DFT results

compound; space group; system; functional; distance between Zr and its closest neighboring atom in the bulk [angstrom]; net charge on the zirconium atom from Löwdin population analysis, in the bulk [e]
cubic wolfram (W); Im3̄m; Zr_W at the 1/2⟨111⟩ screw dislocation, Burgers vector 1/2⟨111⟩, line along ⟨111⟩, one defect per 8.2 Å of line; PBEsol; 2.77; -0.08